{"compound": "hydroxylated (0001) slab of hexagonal La2O3 (OH coverage: 10.0 nm⁻²)", "system": "Zr atom (in C6H18N3Zr; bonded to 3 N, and to 3 O of the surface) of the adsorbed product of the step O-H* + Zr(NMe2)4 → O-Zr(NMe2)3* + HNMe2, at a coverage of 0.83/nm²", "method": "r²SCAN ΔSCF on r²SCAN+rVV10 geometries", "remark": "not checked against measurements; one of several forms of this termination; the surface is metastable, as it has a lower form; the product may have lower forms; less sure for a transition metal in a compound", "initial-state part of the Zr 3d5/2 shift (relative to Zr bonded to 4 N in gaseous Zr(NMe2)4) [eV]": -0.49}